| formula | case | functional | remark | result |
|---|---|---|---|---|
| F_O in a-Ga2O3 | - | HSE06 (relaxed in HSE06) | a learned potential made the glass; not checked against measurements; a lower hop is often missed; one hop doesn't show how mobile it is | σ over sites of the minimum single-hop migration barrier, F at q = +1 0.65 eV |
| a-In-Ga-O (cation ratio In:Ga = 1:2) | In atom (bonded to 6 O; 2.82 Å from the defect) at interstitial H (charge +1; as a hydroxyl; nearest metals Ga at 2.4 Å, In at 2.8 Å, Ga at 2.8 Å, In at 3.0 Å and Ga at 3.1 Å) | HSE06 on r²SCAN geometries | such values missed their lab check, which had only other elements; a learned potential made the glass | ¹¹⁵In NMR quadrupolar coupling parameter C_Q 201 MHz |
| O at the Σ3 (111)[1-10] symmetric tilt grain boundary (coherent twin) in fcc Ir | substituting for Ir, 1.3 solute atoms per nm² | r²SCAN + Landauer transport | this method missed its lab check on pure metals' clean boundaries; may not be converged | change in specific resistance relative to the clean grain boundary 0.12 fΩ m²; specific resistance 0.218 fΩ m²; 1 − T̄ (T̄ = mean electron transmission probability) 29.2 %; area-normalized Landauer conductance 1.339 ×10¹⁵ S/m² |
| low-cristobalite SiO2(101) (single-silanol coverage: 4.9 nm⁻²) | band of the antisymmetric Si-N stretch of N bonded to two C and Si (mixed with the symmetric N-C stretch of CH3 bonded to N; one mode per cell) at the reacting site after the step O-SiMe3* + SiH(NMe2)3 → O-SiH(NMe2)2* + SiMe3(NMe2) (earlier: SiMe3(NMe2) binds at O-H and loses NMe2 as HNMe2), 1.6 nm² cell | PBEsol | not checked against measurements; the product may have lower forms; less sure, as it couples to atoms that were held; rough, from few k-points | per-cell infrared absorption intensity summed over x and y in the surface plane 56 km/mol |